Calculated properties

hybrid DFT (HSE06) gives Li3TaSe4 (space group P-43m, cubic) a theoretical Eg^dir of 3.853 eV and a directionally averaged hole effective mass (harmonic mean) of 1.545 m_e.
Stillinger-Weber (force field) gives Hg2Zn3Se4Te (space group R3m) (-1% biaxial strain in the (0001) plane) (remark: without LO-TO splitting) a highest optical phonon frequency at Γ of 321 1/cm.
DFT-PBEsol gives In2Ga2Sb3As (space group C2) an atomic volume of 30 A^3/atom.
DFT (r2SCAN) predicts that ScTaO4 (space group C2/c, monoclinic) (-3.6% biaxial strain in the (001) plane) (remark: without LO-TO splitting) has a highest optical phonon frequency at Γ of 860 1/cm.
DFT (r2SCAN) gives CrFe4 (space group I4/mmm, tetragonal) (remark: doubtful) a crystallographic density Dx of 7.708 g/cm³, a mean nearest-neighbour distance of 2.482 Å, a lattice constant a of 2.884 Å, a c of 14.27 Å and a mean Cr-site bond distance (CN = 8) of 2.501 Å.
DFT (r2SCAN) predicts that CdSn2Se2Te (space group P3m1, trigonal) (+1.5% biaxial strain in the (0001) plane) has an atomic volume of 28 A^3/atom.
SG4 gives A15 Mo3Pt (space group Pm-3n, cubic) an E_form of -0.1 eV atom⁻¹.
MACE-MPA-0 (machine-learned potential) gives WMoPtAl9 (space group P312, trigonal) a bulk modulus K of 152 GPa.